MoCl5 on freestanding 1L-WS2 (coverage 0.72 per nm², intact) was studied in r²SCAN+rVV10 (remark: the gap nearly closes, so it's sensitive to the cell and method), where its shortest nonbonded Cl···S distance between adsorbate Cl and surface S equals 3.50 Å and its largest change in Mo-Cl bond length on adsorption equals 0.015 Å.